Calculated properties

La2BiSbO4Te2 (No. 38) / PBEsol / formation energy per atom -2.00 eV/atom
ZrCu4Mg (F-43m) / r2SCAN / formation energy per atom -0.16 eV/atom
Si3O4 (No. 55) / LDA (remark: doubtful: it includes the strain energy of another functional's geometry) / formation energy per atom -2.31 eV/atom
Ba3As2S8 (No. 164) / PET-MAD-S 1.6+D3(BJ) (machine-learned potential) / formation energy per atom -1.42 eV/atom
Rb2Ga2PbSn (No. 99) / MACE-MPA-0 (machine-learned potential) / formation energy per atom -0.17 eV/atom
MgPd5Ag2 (No. 139) / r²SCAN+rVV10 / formation energy per atom -0.26 eV/atom
Y3ScGeBiS2 (No. 6) / PET-OMat-S (machine-learned potential) / formation energy per atom -1.36 eV/atom
MoReTe4 (P21/m) / SCAN (remark: doubtful: it includes the strain energy of another functional's geometry) / formation energy per atom -0.10 eV/atom
CaZrO3 (No. 63) / r2SCAN / formation energy per atom -3.61 eV/atom; vs experiment: CaZrO3 (Pnma): formation enthalpy = -1766.9 kJ/mol (298 K)
Ti3MoMn4 (No. 69) / SevenNet-0 (machine-learned potential) / formation energy per atom -0.34 eV/atom
Co4RhNi (No. 187) / PBEsol / formation energy per atom 0.05 eV/atom
C4H4N6S5 (No. 14) / rVV10 / formation energy per atom 0.11 eV/atom
ScTa3 (No. 225) / SevenNet-l3i5 (machine-learned potential) / formation energy per atom 0.22 eV/atom
RbVBr6 (F-43m) / PET-OMat-S (machine-learned potential) / formation energy per atom -1.08 eV/atom
HfBr2I2 (No. 65) / HSE06+D3(BJ) (remark: doubtful: it includes the strain energy of another functional's geometry) / formation energy per atom -1.52 eV/atom
LiAlSe2 (No. 122) / LDA (remark: doubtful: it includes the strain energy of another functional's geometry) / formation energy per atom -1.12 eV/atom
La2Ag3Al4Ge (No. 115) / HSE06 (remark: doubtful: it includes the strain energy of another functional's geometry) / formation energy per atom -0.45 eV/atom
CoNiAg2 (No. 187) / r²SCAN+rVV10 / formation energy per atom 0.38 eV/atom
Ga2AlN3 (No. 20) / r2SCAN / formation energy per atom -1.01 eV/atom
V2RhPd (No. 123) / SCAN+rVV10 (remark: doubtful: it includes the strain energy of another functional's geometry) / formation energy per atom -0.37 eV/atom
Li2LaNi (No. 63) / PBEsol / formation energy per atom -0.02 eV/atom
Sr2SiPtO6 (No. 87) / r2SCAN / formation energy per atom -2.33 eV/atom
C10H10Au2Cl2N2O2 (No. 2) / r²SCAN+D3(BJ) / formation energy per atom -0.19 eV/atom
Ag2ZnGeS2Se2 (No. 42) / LDA (remark: doubtful: it includes the strain energy of another functional's geometry) / formation energy per atom -0.29 eV/atom